Computed values

G₀W₀@r2SCAN gives triclinic SbI2Cl in #2 (start: r²SCAN, carriers: both) a hole mass by G0W0, in the heaviest direction of 8.03 mₑ, an assured density-of-states mass of the holes by G0W0 of 2.56 mₑ, a complexity factor of the holes by G0W0 of 3.1 and an assured complexity factor of the holes by G0W0 of 2.7.